First-principles data

## chromium tin germanide Cr2Sn3Ge (Amm2)
r2SCAN results
average distance between Ge and its 14 nearest neighbours: 3.030 angstrom